Calculated properties

We ran r²SCAN + T-matrix and Boltzmann transport on P_{i} in beta-silicon nitride (P63/m, #176) (defect charge +2, spin moment 1 μB, n_def = 1×10²⁰ cm⁻³, scattering by free carriers excluded, direction-averaged) (remark: this method missed its lab check on dopants that give free carriers; the defect's scattering is probably a little low; leaves out scattering by the defect's spin or reorientation; this method makes the pure crystal's conductivity far too high) and found that its lattice thermal conductivity at 300 K with defect scattering from force-constant changes only (defect mass neglected) is 126 W/(m K).
When Sr_{Hf} in ordered Hf0.5Zr0.5O2 (Pc, #7) (net spin moment: 1 μB for charge -1, 0 μB for charge -2) is calculated with DD-r²SCAN (remark: one charge is never the lowest (negative U); such values missed their lab check), the effective phonon frequency ħΩ for charge state -1 in the -1/-2 configuration coordinate diagram is 32 meV, the E(q = -2, Req of q = -1) − E(q = -2, Req of q = -2) is 1.69 eV, the Huang–Rhys factor in charge state -2, starting from the geometry of charge state -1 is 46, the effective phonon frequency ħΩ for charge state -2 in the -1/-2 configuration coordinate diagram is 33 meV and the PL FWHM (0 K, electron capture, initial charge -1) is 0.65 eV.